Calculated properties

We ran HSE on ScZrCoZn (P4mm) and found that its magnetic moment per atom is 0.23 Bohr magnetons per atom.

When ZnMnO3 (R-3) is calculated with AM05, the magnetic moment per atom is 0.60 Bohr magnetons per atom.

We ran rMS-RPBEl on MnGa4 (Im-3m) (P = 2 GPa) and found that its magnetic moment per atom is 0.00 Bohr magnetons per atom.

When Co2FeGa (Heusler) is measured, the saturation moment per atom is 1.26 μB. We ran HISS on Co2FeGa (P4/mmm) and found that its magnetic moment per atom is 1.51 Bohr magnetons per atom.

We ran HSE on Ti4Co2Al3Ga3 (I4/mmm) and found that its magnetic moment per atom is 0.17 Bohr magnetons per atom.

When CoPb2I6 (C2/m) is calculated with r²SCAN, the magnetic moment per atom is 0.33 Bohr magnetons per atom.

We ran GGA-PBEsol on TiAg (Pmma) and found that its magnetic moment per atom is 0.22 Bohr magnetons per atom.

When CsTbS2 (P63/mmc) is calculated with GGA-PBEsol, the magnetic moment per atom is 1.50 Bohr magnetons per atom.

When Ba2RuAlO6 (Fm-3m) ([110]–[001] shear strain: +1.5%) is calculated with HSE12 (remark: not the ground state), the magnetic moment per atom is 0.30 Bohr magnetons per atom.

We ran r²SCAN on CuGa5O8 (F-43m) and found that its magnetic moment per atom is 0.01 Bohr magnetons per atom.

When BaCrNiAs2 (I-4m2) is calculated with r2SCAN+rVV10 (remark: doubtful), the magnetic moment per atom is 0.40 Bohr magnetons per atom.

When Na2AuCoO4 (Cm) is calculated with WC, the magnetic moment per atom is 0.00 Bohr magnetons per atom.